Compound, Space group, System, Method, Remark, Result
Ba2CuAu3P8, C2, -, PBEsol, -, formation energy -0.43 eV atom⁻¹
MgZn5O6, Pm, "neutral Zn-site vacancy (VZn) (site 2 of 5), 24 atoms per supercell", SCAN+rVV10, -, total spin magnetic moment of the cell 2 μB; largest on-site spin moment 0.393 μB
Ca2GeSiN4, I-4, "Bi dopant on a Si site (BiSi), on 1 of 4 sublattice sites", PBEsol, -, substitution energy 6.57 eV
SbS2, C2/m, "nanosheet, 4-layer", r²SCAN+D3(BJ), -, energy of cleavage 0.54 J/m^2
PtAg3, Pm-3m, "Fe dopant on a Pt site (FePt), on 1 of 8 sublattice sites", HSEsol, "doubtful: the run may have ended in a false, metastable or unconverged electronic or spin state", "near-Fermi-level density of states (DOS, window half-width ≈ 0.4 eV) 0.288 states/eV per atom; spin polarization around the Fermi energy -29.70 %"
ordered Mg0.5Zn0.5Sc, P4/mmm, "(110)-oriented surface, film thickness 7.0 Å", r2SCAN, -, "near-Fermi-level density of states (DOS, window half-width ≈ 0.2 eV) 1.056 states/eV per atom"
grossite CaAl4O7, -, -, HISS, -, calculated maximum gap around the Fermi energy 6.814 eV; calculated occupied-unoccupied gap 6.814 eV
CsCl-type CoSi, Pm-3m, "Pd dopant on a Co site (PdCo), on 1 of 16 sublattice sites", r²SCAN+rVV10, -, "near-Fermi-level density of states (DOS, window half-width ≈ 0.4 eV) 0.399 states/eV per atom; spin polarization around the Fermi energy -48.37 %; largest on-site spin moment 1.001 μB"
TiMo2TaS8, P-6m2, -, EV93, -, "near-Fermi-level density of states (DOS, window half-width ≈ 0.4 eV) 0.313 states/eV per atom"
orthorhombic CaHfO3, Pnma, "N substituting for O (next to 2 Ca and 2 Hf), 1 in 24", r2SCAN, -, total spin magnetic moment of the cell 1 μB; largest on-site spin moment 0.703 μB
MgIn2, C2/c, "(001)-oriented surface, film thickness 13.7 Å", SevenNet-l3i5 (machine-learned potential), doubtful, γ_surf 0.37 J/m^2
MnAgAl2, P4/mmm, "(110)-oriented surface, film thickness 7.9 Å", PBEsol, doubtful, spin polarization around the Fermi energy -20.63 %
SrH4N2, I41/amd, "(001) surface, 8.2 Å film", PBEsol, -, γ_surf 0.37 J/m^2
BaSrSe2O8, R-3, "N dopant on an O site (NO) (4-fold site), 12.5% N-doped", r²SCAN+D3(BJ)-ATM, -, total spin magnetic moment of the cell 1 μB; largest on-site spin moment 0.625 μB
HgGa2Se2Te2, C2, -, HSE06, -, calculated VBM–CBM gap 1.47 eV
NiHfAs2, -, "(100)-oriented film, film thickness ~10 Å, plane indexed on the ordered lattice, P replacing the outermost As atoms", PBEsol, -, work function φ 4.63 eV